Q: What does DFT-HSE06 give for the Li-H pair (Li_Al–H_i) in w-AlN (charge 0, spin 1/2, about Cs symmetry, nucleus: Al with 4 N at 1.87 to 1.93 Å and 1 Li at 2.62 Å, 1.93 Å from the atom with the most spin) (remark: the isotropic part lacks core polarization)?
A: The isotropic component of the aluminum-27 hyperfine interaction is -23.2 MHz and the b(²⁷Al) = (A∥ − A_iso)/2 is 1.61 MHz.

Task: estimate the r²SCAN on HSE06 geometries result for the N-vacancy pair (N_O–V_Al) in θ-Al2O3 (C2/m, no. 12) (charge -2, spin 1, on the Al site with 4 O at a mean 1.77 Å and the O site with 3 Al at a mean 1.83 Å, about Cs symmetry, nucleus: Al with 4 O at 1.75 to 1.81 Å, 4.05 Å from the atom with the most spin) (remark: the isotropic part lacks core polarization).
Answer: isotropic component of the aluminum-27 hyperfine interaction 5.82 MHz and b(²⁷Al) = (A∥ − A_iso)/2 0.79 MHz